First-principles data

the reaction SCl2(g) → SCl(g) + Cl(g) was studied in PBE0-D3(BJ)//ωB97X-D3(BJ) (remark: not checked against measurements), where its D_0 equals 2.60 eV.